Simulation summary

According to MACE-MPA-0 (machine-learned potential), the (100) surface of Ag2CuSnSe4 (silver copper tin selenide) in I-4 (thickness t = 8.8 Å) has a specific surface energy of 0.40 J/m².
According to LDA, the Y-Sc-Ag compound Y3ScAg2 in P4/mmm (remark: doubtful: it includes the strain energy of another functional's geometry) has a ΔHf of -0.18 eV atom⁻¹.
At the PBEsol+SOC level, Mo substituting for Ti in ilmenite NiTiO3 in R-3 (7.14% Mo) (remark: not the ground state; doubtful) shows a total magnetization of the cell of 25.97 μB, a highest spin magnetic moment among all atomic sites of 1.502 μB and a max. abs. orbital moment on a single atom of 0.145 μB.
According to r2SCAN, the (0001) surface of Fe-Ni compound Fe2Ni7 in P-31m (thickness t = 12.0 Å) has a mean nearest-neighbour distance of 2.448 Å, a distance between the top and bottom atomic planes of the slab of 10.01 Å and a separation of the closest pair of atoms of 2.436 Å.
At the PET-OMat-S (machine-learned potential) level, the Pd-Au-Zn compound Pd3AuZn4 in P4/mmm shows an elastic stiffness coefficient c44 of 55.49 GPa, a Poisson's ratio (Hill) of 0.374, a vL (polycrystal) of 4.032 km s⁻¹, an isotropic aggregate VS of 1.809 km s⁻¹ and a ΘD (elastic) of 246.7 K.
According to HSE06, the neutral point defect V_Ca in CaIn2O4 (calcium indium oxide) in Cmcm (28 atoms/cell) has a theoretical occupied-unoccupied gap of 0.132 eV, a total magnetization of the cell of 2 μB and a highest spin magnetic moment among all atomic sites of 0.558 μB.
At the LDA level, the (001) surface of Ca4Sn2N (calcium tin nitride) in I41/amd (thickness t = 7.2 Å) shows a vacuum work function of 3.04 eV.
According to PBEsol+SOC, V substituting for Sn in 2H-SnS2 in P-3m1 (1 in 9) (remark: doubtful) has a total magnetization of the cell of 0.998 μB.